With r²SCAN with HSE06 band edges, we obtain for Ba on K's site in KSnO(PO4) in Pna21 (site 4a at 0.13 0.78 0.26) (remark: further charges may be stable) a number of singly occupied orbitals in the +1 charge state of 0.00 and a number of singly occupied orbitals in the 0 charge state of 1.

Calculations on interstitial Ta in TaON in C2/m with r²SCAN with HSE06 band edges (remark: further charges may be stable) yield a number of singly occupied orbitals in the +5 charge state of 0.00, a number of singly occupied orbitals in the +3 charge state of 0.00, a number of singly occupied orbitals in the +2 charge state of 1 and a number of singly occupied orbitals in the +1 charge state of 0.00.

Calculations on F substituting for O in Ca2SnO4 in Pbam (site 4h at 0.14 0.81 0.5) with r²SCAN with HSE06 band edges yield a number of singly occupied orbitals in the +1 charge state of 0.00, a number of singly occupied orbitals in the 0 charge state of 1 and a number of singly occupied orbitals in the -1 charge state of 0.00.

Calculations on interstitial Zn in SrZn2As2 in P-3m1 with r²SCAN with HSE06 band edges yield a number of singly occupied orbitals in the +2 charge state of 0.00, a number of singly occupied orbitals in the +1 charge state of 1 and a number of singly occupied orbitals in the 0 charge state of 0.00.